Computed values

h-magnesia in No. 194 by DD-r2SCANH -> smallest vertical gap relative to the band gap E_g, both from DD-r2SCANH 0.00 eV